Calculated properties

We ran r²SCAN+D3(BJ)-ATM on a neutral ruthenium-on-titanium antisite defect in Ba2TiRuO6 (P4/mmm, tetragonal) (40-atom supercell) and found that its density of electronic states g(E) within roughly 0.4 eV on either side of the Fermi level is 0.206 states/eV per atom, its spin polarization around the Fermi energy is -59.00 %, its total spin moment per cell is 10.13 μ_B and its maximum local spin moment is 1.166 μ_B.
We ran DFT-r2SCAN on a (010)-oriented surface of Ga2AlB2P5 (Cm, monoclinic) (5.3 Å thick film) and found that its calculated direct band gap is 0.362 eV.
We ran DFT-PBEsol on ordered HfZr0.5Ti0.5N (Amm2, orthorhombic) and found that its density of electronic states g(E) within roughly 0.2 eV on either side of the Fermi level is 0.445 states/eV per atom.
When a (110)-oriented surface of ordered PbSe0.5Te0.5 (P2/m, monoclinic) (11.5 Å thick film) is calculated with EV93, the conduction band minimum below the vacuum level is 3.43 eV.
We ran DFT-r2SCAN on a neutral tantalum-on-vanadium antisite defect in Ta2V3Ni (R-3m, rhombohedral) (24-atom supercell) and found that its density of electronic states g(E) within roughly 0.4 eV on either side of the Fermi level is 1.034 states/eV per atom.
When antimony incorporated on the tin sublattice (next to 1 Ge, 1 Si and 2 Sn) in SnGe2Si4 (P1, triclinic) (site fraction 1/4) is calculated with MACE-MPA-0 (machine-learned potential), the ΔE_sub is -0.03 eV.
We ran PET-MAD-S 1.6 (machine-learned potential) on a neutral Mg interstitial in Mg2AgGeTe4 (I-42m) (32-atom cell, from the pure elements) and found that its E_f is -1.16 eV.
When MgWPt2 (P4/mmm, tetragonal) is calculated with DFT-r2SCAN, the lattice constant a is 2.804 Å and the unit-cell edge length c is 7.863 Å.
We ran SCAN on AgRa2ReS4O2 (I4/mmm) (remark: doubtful: it includes the strain energy of another functional's geometry) and found that its energy relative to the composition-weighted average of AgRa2ReO6 and AgRa2ReS6 in their Fm-3m forms is -16.52 meV/atom.
We ran DFT-HSE06 on a (110)-oriented surface of D4-ordered silver antimony telluride (12.0 Å thick film) and found that its conduction band minimum below the vacuum level is 3.88 eV.
We ran DFT-PBEsol on a (100)-oriented surface of VGa3 (I4/mmm, tetragonal) (9.2 Å thick film) and found that its specific surface energy is 1.63 J/m2.
When a neutral interstitial oxygen atom in Ti3SiN2 (P6_3/mmc, hexagonal) (supercell size: 48 atoms, reference: pure elements) is calculated with DFT-HSE06 (remark: doubtful: it includes the strain energy of another functional's geometry), the E_f is -2.21 eV.
When Be2ZnCd2SSe4 (Cm, monoclinic) is calculated with DFT-PBEsol, the hole effective mass mh* harmonically averaged over directions is 0.693 m₀ and the energy relative to the composition-weighted average of Be2Cd3SSe4 and Be2Zn3SSe4 in their Imm2 forms is 5.587 meV/atom.
We ran DFT-PBEsol on a neutral native zinc interstitial in Zn6S5Se (C222, orthorhombic) (supercell size: 24 atoms, reference: pure elements) and found that its E_f is 3.39 eV.
We ran DFT (LDA) on a neutral Rb vacancy in Rb2MnHgCl6 (R-3) (30-atom cell, from the pure elements) (remark: not the ground state; doubtful: it includes the strain energy of another functional's geometry) and found that its E_f is 4.30 eV.
We ran DFT-HSE06 on Cu substituting for Au (4-fold site) in La2PdAu3Ge4 (C222) (1 in 9) (remark: doubtful: it includes the strain energy of another functional's geometry) and found that its ΔE_sub is 0.20 eV.
When a neutral interstitial xenon atom in Ti2AlSn (P4/mmm, tetragonal) (supercell size: 32 atoms, reference: pure elements) is calculated with DFT-PBEsol, the E_f is 8.18 eV.
When a neutral zirconium vacancy in Zr2TiAu (P4/mmm, tetragonal) (supercell size: 32 atoms, reference: pure elements) is calculated with SG4 (remark: doubtful: it includes the strain energy of another functional's geometry), the E_f is 2.60 eV.
When a (110) surface slab of W2PtPd3 (film thickness ~9 Å, plane indexed on the ordered lattice) is calculated with WC, the density of electronic states g(E) within roughly 0.2 eV on either side of the Fermi level is 0.595 states/eV per atom.
We ran BEEF-vdW on P substituting for As in Zr4SnC2As (P-6m2) (1 in 4) (remark: doubtful: it includes the strain energy of another functional's geometry) and found that its ΔE_sub is -0.41 eV.
When a (001)-oriented surface of Hf2Zn3 (Cmcm, orthorhombic) (8.4 Å thick film) is calculated with DFT-r2SCAN, the density of electronic states g(E) within roughly 0.2 eV on either side of the Fermi level is 1.006 states/eV per atom.
When Ni substituting for Cu in Ta4CuGa (I422) (1 in 4) is calculated with r²SCAN+rVV10, the ΔE_sub is -0.58 eV.
We ran DFT-HSE06 on a neutral copper-on-tin antisite defect (site 1 of 3) in Au2Cu3InSn6 (P-3m1, trigonal) (36-atom supercell) and found that its density of electronic states g(E) within roughly 0.4 eV on either side of the Fermi level is 0.326 states/eV per atom.
When a (110)-oriented surface of Mg2PtSn (P4/mmm, tetragonal) (4.4 Å thick film) is calculated with vdW-DF2 (remark: doubtful), the density of electronic states g(E) within roughly 0.2 eV on either side of the Fermi level is 0.422 states/eV per atom.